{"formula": "Li2RhGa", "sg": "F-43m, No. 216", "xc": "r2SCAN + SOC", "remark": "not checked against measurements", "EPC constant λ": 0.316, "λ_tr": 0.336, "ω_log [meV]": 16.7}
{"formula": "L10 CuAu", "sg": "P4/mmm", "xc": "RPBE", "remark": "not checked against measurements; the lattice has imaginary phonons at 295 K in one or more functionals", "EPC constant λ": 0.211, "λ_tr (∥ a)": 0.210, "λ_tr along the c axis": 0.209, "ω_log [meV]": 9.12}